Simulation summary

Formula & Symmetry & System & Functional & Remark & Result \\
\hline
ZnIrLa & Pnma, no. 62 & La_Ir⁰, simulation box of 24 atoms & r2SCAN+SOC & - & density of states within about 0.4 eV of the Fermi level 0.572 states/eV per atom \\
MoNbTa₃S₁₀ & Cm, no. 8 & Cl_S (site 7 of 10), 1-in-30 replacement & rVV10 & doubtful: the average over energy may be far from the value at the Fermi level itself, and can even change the other way & density of states within about 0.4 eV of the Fermi level 0.540 states/eV per atom \\
FePt3Ni8 & P2/m & - & HSE & - & density of states within about 0.4 eV of the Fermi level 0.323 states/eV per atom; spin polarisation near the Fermi level -45.52 %; largest spin moment on one atom 3.567 μB \\
MoW₂Ta & Imm2, no. 44 & - & r²SCAN & - & density of states within about 0.4 eV of the Fermi level 0.397 states/eV per atom \\